DFT results

We ran HSE on a pair made of B replacing C and F in an interstitial position in 4H-SiC (4H polytype, charge -1, spin 1/2, on the quasi-cubic site of C, about Cs symmetry, nucleus: C with 4 Si at 1.87 to 1.89 Å, 3.02 Å from the atom with the most spin, mean of 2 alike) (remark: this charge is never the stable one) and found that its ¹³C isotropic hyperfine parameter a_iso is 11.8 MHz, its ¹³C anisotropic hyperfine parameter b (A∥ = a + 2b) is 3.41 MHz, its ∫(ρ↑ − ρ↓) dV over the atom's Voronoi cell is 0.030 electrons, its PAW-sphere s spin population of the atom is 0.002 electrons and its atomic p spin population ρ_p (PAW sphere) is 0.016 electrons. When a pair made of a substitutional Mg impurity and a substitutional Sn impurity in diamond (C) (charge -1, spin 1/2, about C1 symmetry, nucleus: C with 3 C at 1.43 to 1.55 Å and 1 Mg at 1.82 Å, with the most spin) is calculated with DD-PBE0 on HSE06 geometries, the ¹³C isotropic hyperfine parameter a_iso is 152 MHz, the ¹³C anisotropic hyperfine parameter b (A∥ = a + 2b) is 46.8 MHz and the ∫(ρ↑ − ρ↓) dV over the atom's Voronoi cell is 0.379 electrons.